Calculated properties

Crystal & Case & Method & Remark & Interlayer binding energy per interface [meV/Å^2] \\
\hline
a 4-layer stack of WSe2 in AbA BcB CaC AbA stacking & sites lettered from the bottom, anions in capitals & DFT-LDA & not checked against measurements; the LDA lacks long-range dispersion & 12.46 \\